PBEsol on HSE06 geometries gives the Al_Ga–Mg_Ga pair in β-gallium oxide (C2/m) (charge +1, spin 1, on the Ga site with 6 O at a mean 2.00 Å and the Ga site with 6 O at a mean 2.00 Å, about C1 symmetry, nucleus: Ga with 6 O at 1.93 to 2.11 Å, 2.11 Å from the atom with the most spin) a ⁶⁹Ga quadrupole coupling constant of 14.6 MHz and a spin-up minus spin-down electron count in the atom's Voronoi cell of -0.005 electrons.
r2SCAN on HSE06 geometries gives the Fe_Ga–O_N pair in hexagonal gallium nitride (charge +1, spin 5/2, about Cs symmetry, nucleus: Ga with 4 N at 1.94 to 1.95 Å, 3.2 Å from the atom with the most spin) a ⁶⁹Ga quadrupole coupling constant of -3.75 MHz and a spin-up minus spin-down electron count in the atom's Voronoi cell of 0.013 electrons.